GdC6 (R-3m) was studied in DFT-r2SCAN, where its magnetization M equals 0.00 μB per atom.
Rb2ZnMn2S4 (P42/nnm) was studied in DFT-r2SCAN, where its magnetization M equals 0.00 μB per atom.